DFT results

Cs$_2$MnI$_2$Cl$_4$ in I4/mmm / HSE06 / computed bandgap energy: 1.0 eV
AlSiO$_2$(BO$_3$) in P$\bar{1}$ / r²SCAN+rVV10 / net magnetization: 0.0 μB/atom
ordered NiGe$_{0.75}$Si$_{0.25}$ in P2$_1$/m / r2SCAN / shear modulus G: 75 GPa / modulus of elasticity: 195 GPa
CaAl$_2$C$_2$ in P$\bar{3}$m1 / first-order quasi-harmonic phonons in HSE06 (with r²SCAN's k-mesh correction) / quasi-harmonic atomic volume at 300 K (HSE06): 13.06 Å³ per atom / fraction of the positive contribution to thermal expansion canceled by modes with negative Grüneisen parameters at 300 K (HSE06): 0.00 %
Sc$_2$SiTe$_5$ in P$\bar{1}$, spin-unpolarized / r²SCAN+rVV10 / formation energy: -0.9 eV per atom
Rb$_{12}$GaGe$_4$TaS$_{18}$ in Cm / r²SCAN+rVV10 / formation energy: -1.2 eV per atom
LaRh2Al4Si in P4mm / a learned potential, on a structure that the potential relaxed and DFT didn't / volume after relaxation with a machine-learning interatomic potential instead of DFT: 17.86 Å³ per atom / MLIP formation energy (MLIP-relaxed structure, no DFT relaxation): -0.774 eV per atom / energy relative to competing phases from a machine-learning potential, on a geometry optimized with the potential but not with DFT: 105 meV per atom
Mn5Ga3Ge2 in Cmcm / r2SCAN / shear modulus G: 50 GPa / modulus of elasticity: 119 GPa
Cu5AuSnGe in Pmm2 / r2SCAN / atomic volume: 14 Å³ per atom
BaHfTe$_2$ in Cmcm / r2SCAN / formation energy: -1.4 eV per atom
Ca$_2$Mg$_2$OF$_6$ in Fd$\bar{3}$m / r2SCAN / shear modulus G: 55 GPa / modulus of elasticity: 138 GPa
LaF (lanthanum monofluoride) in P$\bar{3}$ / r2SCAN / atomic volume: 21 Å³ per atom
Th$_4$Ir$_7$Cu in R$\bar{3}$m, (10$\bar{1}$7) facet / r2SCAN / surface energy σ: 1.8 J/m2
RuCu3Si3 in C2/m / r2SCAN / net magnetization: 0.0 μB/atom
Ba$_2$MoO$_4$ in I4/mmm / r²SCAN+rVV10 / atomic volume: 16 Å³ per atom
Ni$_{10}$Co$_7$Fe$_6$Si$_7$O$_{40}$ in P1 / HSE06 / computed E$_g$ (direct): 1.80 eV
YNi2C2 in Cm / r2SCAN / crystallographic density D$_x$: 6.46 g cm⁻³ / formation energy with respect to competing phases: 70 meV per atom / cohesive energy: 6.02 eV per atom / total DOS at the Fermi energy: 0.39 per eV per atom
BaWF$_8$ in P4nc / r2SCAN / atomic volume: 14 Å³ per atom
SrLa2GeO6 in Pna21, no spin / r²SCAN+U / formation energy: -3.2 eV per atom
NaAu$_3$Sn$_4$ in P6$_3$mc / r2SCAN / formation energy: -0.2 eV per atom
YMgScZrO6 in R3 / r2SCAN / atomic volume: 12 Å³ per atom
CrZn3P4 in Pc / r²SCAN+rVV10 / atomic volume: 17 Å³ per atom
Y$_2$Fe$_2$C in R$\bar{3}$m / r2SCAN / atomic volume: 18 Å³ per atom
ScFe2Ge in P63/mmc, (10-13) surface / PBEsol (remark: perhaps lowered by a distortion) / surface energy σ: 1.6 J/m2
IrTaNbO7 in Cc / r²SCAN+rVV10 / maximum on-site magnetic moment: 0.25 μB / spontaneous magnetization: 0.00 T / abs((N_↑ − N_↓)/(N_↑ + N_↓)) at E$_F$: 0.00 % / lowest energy among non-FM spin configurations, referenced to FM: -11 meV per magnetic atom
Mn2IrPd2 in Cmmm / r2SCAN / formation energy: -0.3 eV per atom
NaTaWN$_4$ in P2$_1$ / r2SCAN / atomic volume: 15 Å³ per atom
Ti$_2$MoMn in Fm$\bar{3}$m, double counting: fixed, bands: r2scan, kelvin: 300 / r²SCAN+DMFT at 300 K with a fixed double counting, paramagnetic / charge gap of the paramagnetic DMFT solution: 0.0 eV / maximum single-axis long-lived local moment of the paramagnetic phase from DMFT: 1.05 μB / largest DMFT instantaneous local moment m$_{inst}$ along the spin quantisation axis: 2.34 μB
ScTiVN$_3$ in P3m1, double counting: fixed, bands: r2scan, kelvin: 600 / r²SCAN+DMFT at 600 K with a fixed double counting / DMFT magnetic-ion character of the band-edge states (lesser of the two edge values, 0 if there is no gap or a broad band defines it): 0.00 %
MgCrC$_2$O$_6$ in C2/m / HSE06+D3 / computed bandgap energy: 3.4 eV
alpha-manganese(II) sulfide in Fm$\bar{3}$m / r²SCAN+rVV10 / crystallographic density D$_x$: 4.24 g cm⁻³ / cohesive energy: 4.36 eV per atom; vs lab value: density = 3.95 g/cm³ (NaCl type), cohesive energy = 4.03 eV per atom
TlBiO4 in Fdd2 / r2SCAN / formation energy: -0.8 eV per atom